Calculated properties

compound  space group  case  functional  εs  expt.
4H-zinc sulphide  P6_3mc, no. 186  started as P63mc  GGA-PBEsol  8.9  ZnS (phase not stated): static permittivity = 8.3 (300 K)